Calculated properties

## NpPd2Ge2 (space group I4/mmm)
r²SCAN results
plasma frequency: 4.16 eV
rms Fermi velocity: 4.89 ×10⁵ m/s
resistivity times mean free path: 14.8 ×10⁻¹⁶ Ω m²
lowest plasma frequency: 3.57 eV
highest plasma frequency: 5.14 eV
resistivity times mean free path along best axis: 10.4 ×10⁻¹⁶ Ω m²

## NiPd9Sn2 (space group P4/mmm)
r²SCAN results
magnetisation: 0.13 T
spin polarisation at Fermi level: -29 %